Simulation summary

reaction Ti(C₆H₆)₂* → Ti(C₆H₆)* + C₆H₆* on Si-terminated C54-TiSi₂(111) precovered with 13.2 H per nm², 1.82 nm² of surface per periodic cell by rev-vdW-DF2 (remark: this method missed its lab check on clean surfaces' barriers; the layer has a lower arrangement that the search missed; the surface itself rearranges; counts from the reactant's rearranged layer; the search may have missed a lower arrangement of the layer; may include a further rebuilding of the surface; any barrier to entering the layer is left out; DFT didn't follow the whole path; the saddle is mainly another motion than the bond's breaking) → apparent activation energy relative to the gas-phase reactant -0.12 eV
cubic titanium monocarbide [Fm3̄m], S in an interstitial position, host C forced off its site and replaced there by S, exposed to 1 bar S₂ gas, compound formation suppressed by r2SCAN+rVV10 on rescaled r2SCAN geometries (remark: not checked against measurements; the lowest interstitial has a host atom off its site, which may take a high barrier to reach; in the undisturbed crystal it would dissolve less, bind to vacancies much more strongly and perhaps move faster) → log₁₀ c_eq (dissolved S atoms per host atom, T = 100 °C) -36.3, log₁₀ c_eq (dissolved S atoms per host atom, T = 400 °C) -22.0, log₁₀ c_eq (dissolved S atoms per host atom, T = 800 °C) -15.2
Al(N(CH3)2) adsorbed on Al/Rh-terminated RhAl(110) precovered with 11.9 Al per nm², 1.01 nm² cell by r2SCAN+rVV10//rev-vdW-DF2 (remark: the same calculation in rev-vdW-DF2 missed its lab check on clean surfaces) → formation energy relative to Al(s), CH₄(g), NH₃(g) and H₂(g) 0.80 eV, weakening of adsorption relative to the clean surface (positive if weaker) 0.73 eV
cubic scandia [Ia3̄], Re replacing Sc, 8a site, 6-fold coordinated by O, average neighbour distance 2.12 Å, with elemental reservoirs by r2SCAN with HSE06 band edges (remark: not checked against measurements) → formation energy with the Fermi level at midgap 6.44 eV, thermodynamically stable charge state at E_F = E_VBM + E_g/2 1 e
a-Si₂N₂O slab carrying 1.7 NH₂, 3.4 OH and 3.4 NH per nm² of surface, etch step (*NH)2(*O)SiF + HF(g) → (*NH)2SiF2 + *OH (HF breaking the Si-O back bond, with a neighbouring group of the surface as the proton's relay), initial-state bond distances at the Si site: 1.59 Å to F, 1.64 Å to O, 1.69 and 1.71 Å to N, with the 1.64 Å bond breaking, surface cell of 1.18 nm² by transition-state theory on rev-vdW-DF2//r2SCAN+rVV10 (remark: r2SCAN+rVV10 missed its lab check on barriers; its edge-sharing tetrahedra may be unusually reactive; one patch of a glass that a learned potential made; one site of one small amorphous model; the surface is metastable, as it has a lower form) → log10(r/s⁻¹) for barrier crossing per vacant site from the gas at 1 Torr and 250 °C -2.8, log10(r/s⁻¹) for barrier crossing per vacant site from the gas at 1 Torr and 600 °C -0.3, log₁₀ of the surface reaction rate constant k (s⁻¹) from the adsorbed state at 25 °C -12.4, log₁₀ of the surface reaction rate constant k (s⁻¹) from the adsorbed state at 250 °C -1.2, log₁₀ of the surface reaction rate constant k (s⁻¹) from the adsorbed state at 600 °C 4.8
hexagonal gallium(III) nitride, Ga–P defect pair (Gaᵢ–P_N), total magnetic moment 1 μB for q = +2 and 0 μB for q = +1 by HSE06 (remark: one charge is never the lowest (negative U); such barriers missed their lab check, and real ones can be far lower) → classical activation energy for electron capture at charge +2, from the CC diagram 0.12 eV, ΔE_b for e⁻ capture (Marcus), initial charge state +2 0.07 eV, classical hole trapping barrier from configuration-coordinate potential energy curves, defect charge +1 before capture 0.37 eV, nonradiative hole capture barrier in the Marcus approximation, charge state +1 before capture 0.29 eV
the reaction Si2H6* → 2 SiH3* on Co/Si-terminated CoSi(100) precovered with 3.4 CH2CHCH2 per nm², 1.17 nm² cell by RPBE//rev-vdW-DF2 (remark: the layer rearranges into a higher form than its reference, and a lower one may exist; only an estimate, as no saddle converged) → reverse activation barrier from the separately adsorbed products 1.01 eV, apparent activation energy relative to the gas-phase reactant 1.19 eV, E_TS(covered) − E_TS(clean), both relative to the gas phase 1.90 eV
monolayer GaSe on a polar monolayer of CuBiP2Se6, √3×√3 on 1×1 cells, rotated by 30°, the polar layer strained to fit, as the polar layer's dipole switches from away from GaSe to toward it by HSE06 on r2SCAN+rVV10 geometries (remark: not checked against measurements) → change in the site-averaged electrostatic potential difference (GaSe minus polar layer) 0.267 V
cubic nickel monoaluminide [Pm3̄m], complex of substitutional Cl_Ni with off-centre O_Ni, CsCl-type structure, 108-site supercell, pair separation 5.19 Å, lattice-site separation 4.05 Å, no shared host neighbors, O coordinated by 4 Al and 1 Ni by r2SCAN → V_rel(pair) − ΣV_rel(isolated defects) 0.0 Å^3, greatest distance moved by a host atom 0.29 angstrom, net Bader charge of chlorine -1.19 e, nearest Cl–Al separation 2.41 angstrom, distance of the chlorine atom from its nominal lattice position 0.26 angstrom, net Bader charge of oxygen -1.71 e
homogeneous gas reaction in which Sn(CH₃)₄ and SiCl(CH₃)₃ swap ligands to yield Sn(CH₃)₃Cl and Si(CH₃)₄ by ωB97X-D3(BJ) → R_Sn–C (reacting bond in reactant 1) 2.14 angstrom, Sn-C Mayer BO (reacting bond, reactant 1) 1.02, Sn Hirshfeld charge (first reactant) 0.52 e, separation between the Si and Cl atoms of the second reactant's reacting bond 2.08 angstrom, Mayer bond order in reactant 2 of the Si–Cl bond involved in the reaction 1.09, Hirshfeld charge of the silicon atom in the second reactant 0.39 e
α-cristobalite SiO2(101) with 4.9 single silanols per nm², band of the antisymmetric deformation of CH3 bonded to O (6 modes per cell) at the reacting site after the step O-H* + Si(nPr)(OMe)3 → O-Si(OMe)3* + C3H8, 1.6 nm² cell by PBEsol (remark: not checked against measurements; the product may have lower forms; rough, from few k-points) → infrared intensity per cell, sum of the two in-plane polarizations 49 km/mol
adsorbed layer of atomic oxygen on the Si/Ti-terminated TiSi(210) surface, axes b < c < a, 5.1 O atoms/nm² by r2SCAN+rVV10 on rescaled rev-vdW-DF2 geometries (remark: the same calculation in rev-vdW-DF2 missed its lab check on pure metals) → average binding energy per O with μ_O = E(H₂O, g) − E(H₂, g), negative if exothermic -1.58 eV